Compound & Symmetry & Functional & Remark & Mixing enthalpy with respect to P4/mmm Ba2ZrTiO6 and P4/mmm Sr2ZrTiO6 [meV per atom] \\
\hline
BaSrZrTiO6 & No. 47 & PBE & doubtful: the cell and its end members may not have kept one structure & 2.529 \\